First-principles data

According to rev-vdW-DF2, Br adatom on Si-precovered (11.8 per nm²), Si-terminated Mo3Si(110) (slab cell with a surface area of 1.35 nm²) (remark: the surface itself rearranges) has a nearest surface Si distance from adsorbate Br of 2.27 angstrom.